r2SCAN meta-GGA predicts that a substrate-free layer, 1.19 nm thick, parallel to the (111) plane of Ag (space group Fm-3m) (5-atomic-layer slab, ordered Cl adsorption on the top side at a coverage of 6.9 × 10¹⁴ atoms/cm²) has a Cl height above the topmost atom of the film of 1.93 Å and a minimum distance between adsorbed Cl and its nearest Ag neighbor of 2.51 Å.